## NbPt3 (space group Pm-3m), -0.5% isotropic strain within the (001) plane
r2SCAN meta-GGA results
volumetric mass density: 18.02 g/cm^3
avg. NN distance r_NN: 2.796 Å
minimum first-shell coordination distance d_min of Nb: 2.796 Å
maximum first-shell Nb–neighbour separation r_max: 2.811 Å
relative change in the (001) interplanar spacing: 0.614 %

## CdPbP2 (space group I-42d)
DFT-LDA results
E_f: 0.12 eV/atom

## As2Se3 (space group C2/m), uniaxial [100] strain of +3%
r2SCAN+D3(BJ) results
minimum optical phonon frequency ω_min at the Γ point (imaginary modes negative): 44.82 1/cm

## YSc2AlN4 (space group R-3m), -1.6% isotropic strain within the (10-10) plane
DFT (PBEsol) results
remark: without LO-TO splitting
highest Γ-point phonon frequency: 679 1/cm

## YSc2GaN4 (space group Pm)
DFT (PBEsol) results
E_f: -1.40 eV/atom

## ordered SnS0.6Se0.4 (space group Immm)
DFT (PBEsol) results
B_0: 59 GPa

## Ca2Mg2SiGe5 (space group Pm)
PET-OMAD-S (machine-learned potential) results
transverse sound velocity v_t of the polycrystalline aggregate: 2.029 km s⁻¹
Θ_D (elastic): 236.9 K

## La3Y3Hg3Mg2Al (space group Imm2)
HSE06 hybrid DFT results
DOS within ~0.4 eV of E_F: 0.691 states/eV per atom

## ScZnInO4 (space group Imma)
r2SCAN+D3(BJ) results
E_f: -2.48 eV/atom

## HfZrV2Sn2 (space group Cmcm)
r2SCAN+D3(BJ)-ATM+SOC results
DOS within ~0.4 eV of E_F: 0.621 states/eV per atom

## WTaCu2 (space group P-6m2), at the lattice parameters of TiTaCu2
TM results
DOS within ~0.2 eV of E_F: 0.714 states/eV per atom
mean magnitude of the group velocity on the Fermi surface: 4.301 10⁵ m/s

## Ge5SiN8 (space group F-43m), +0.75% biaxial strain in the (111) plane
DFT (PBEsol) results
remark: without LO-TO splitting
highest Γ-point phonon frequency: 839 1/cm